Simulation summary

Calculations on the (001) surface of SrGa4O7 [C2/c] with learned potential, on a structure that it relaxed and DFT didn't yield a ΔE_F* (MLFF energy and relaxation, not DFT-relaxed) of 0.27 eV.